Calculated properties

| Formula | Case | Method | Remark | r(O-C) [angstrom] | min. O-Ta bond length (to surface) [angstrom] | Longest O–Ta bond length to the surface [angstrom] | Height z (z = 0 at the top heavy atom of the adsorbate-free surface) [angstrom] |
|---|---|---|---|---|---|---|---|
| clean Ta(110) | O atom (in CO; bonded to C, and to 2 Ta of the surface) of reacted W(CO)6 (split into C5O5W (on Ta) and CO (on Ta)), surface concentration Γ = 0.81 nm⁻² | r²SCAN+rVV10 | other products may be lower | 1.35 | 2.16 | 2.20 | 1.6 |